Calculated properties

TiTa6W5 (No. 71) / r2SCAN+rVV10 / magnetic moment: 0.0 μB per atom
Ti3TcZn2 (No. 123) / r2SCAN (remark: the magnetic order is undecided) / magnetic moment: 0.1 μB per atom
HgSn4S8 (No. 166) / r2SCANh / magnetic moment: 0.0 μB per atom
NiNb2O6 (No. 136) / r2SCAN+U+rVV10 / magnetic moment: 0.0 μB per atom
Ag7Cd6 (No. 166) / r2SCAN+rVV10 / magnetic moment: 0.0 μB per atom
Ca5Sb2Te2 (No. 12) / r2SCAN / magnetic moment: 0.0 μB per atom
PdSi26C27 (No. 216) / r2SCANh / magnetic moment: 0.0 μB per atom
Zn14AuGaTi16O48 (No. 146) / HSEsol / magnetic moment: 0.0 μB per atom
La3In4Ge (I4/mcm) / r2SCAN / magnetic moment: 0.0 μB per atom
PrRh2Sn4 (No. 62) / r2SCAN (remark: 4f moments left out) / magnetic moment: 0.0 μB per atom
α-NaOH (Cmcm) / r2SCAN / magnetic moment: 0.0 μB per atom
CuInSnSe4 (No. 82) / r2SCANh / magnetic moment: 0.0 μB per atom
IrSbTe (No. 198) / r2SCAN / magnetic moment: 0.0 μB per atom
BaSrAuN (No. 63) / r2SCAN / magnetic moment: 0.0 μB per atom
NiSbSe (No. 198) / r2SCAN / magnetic moment: 0.0 μB per atom
BaRhGe3 (I4mm) / r2SCAN / magnetic moment: 0.0 μB per atom
Mg2Cu3Zn (No. 164) / r2SCAN+rVV10 / magnetic moment: 0.0 μB per atom
gamma-CuI (No. 216) / r2SCAN / magnetic moment: 0.0 μB per atom
TlTbSe2 (No. 166) / rev-vdW-DF2 (remark: 4f moments left out) / magnetic moment: 0.0 μB per atom
Zr4ZnGa (I422) / r2SCAN / magnetic moment: 0.0 μB per atom
Y2Ti2O5S2 (No. 139) / r2SCAN+rVV10 / magnetic moment: 0.0 μB per atom
ordered MgGeAs1.5P0.5 (No. 5) / r2SCAN / magnetic moment: 0.0 μB per atom
HfZrZnN (No. 63) / r2SCAN / magnetic moment: 0.0 μB per atom
CaTiO3 (No. 38) / HSE06 / magnetic moment: 0.0 μB per atom
Sc2InSn3 (I41/amd) / r2SCAN / magnetic moment: 0.0 μB per atom
Gd6FeSb2 (No. 189) / r2SCAN / magnetic moment: 5.1 μB per atom
Ca7HgTa32O88 (P312) / r2SCAN / magnetic moment: 0.0 μB per atom
LaY7Cr8Te8O48 (No. 2) / r2SCAN+U / magnetic moment: 0.0 μB per atom
Ni3ZnGa3 (No. 230) / r2SCAN / magnetic moment: 0.0 μB per atom
SmNiZn2 (No. 63) / r2SCAN (remark: 4f moments left out) / magnetic moment: 0.0 μB per atom
BaNi2Ge2 (No. 139) / r2SCAN / magnetic moment: 0.0 μB per atom
CsPrCdTe3 (No. 63) / HSE06+D3 (remark: 4f moments left out) / magnetic moment: 0.0 μB per atom